Calculated properties

According to r2SCAN, Pb substituting for Bi in NaBi2 (space group Fd-3m) (1 in 16) (remark: doubtful) has a mean density of states in a window of roughly ±0.4 eV centred on E<sub>F</sub> of 0.259 states/eV per atom.

According to HSE06, a neutral W vacancy (V<sub>W</sub>) (site 1 of 2) in orthorhombic ordered Hf<sub>0.5</sub>Ti<sub>0.5</sub>WO<sub>4</sub> (space group Imm2) (36-site supercell) has a mean density of states in a window of roughly ±0.4 eV centred on E<sub>F</sub> of 0.201 states/eV per atom.

According to r2SCAN, a neutral Ir-on-Si antisite (Ir<sub>Si</sub>) (next to 1 Ir, 7 Ru and 6 Si) in orthorhombic Ru<sub>7</sub>IrSi<sub>8</sub> (space group Fmmm) (32-site supercell) (remark: doubtful) has a mean density of states in a window of roughly ±0.4 eV centred on E<sub>F</sub> of 0.385 states/eV per atom.

According to PBEsol, hexagonal CaMg<sub>6</sub>Pr (space group P-6m2) has a mean density of states in a window of roughly ±0.4 eV centred on E<sub>F</sub> of 1.502 states/eV per atom, a spin polarization near E<sub>F</sub> of 51.49 % and a maximum site-projected spin moment of 2.332 μ_B.